Computed values

We ran PBE0-D3(BJ) on gaseous VCl3(SH) and found that its V-Cl bond length (central atom to ligand) is 2.133 Å, its V-S bond length (central atom to ligand) is 2.183 Å, its IAO partial charge of the central V atom is 1.10 e and its net Bader charge on the V center is 1.80 e.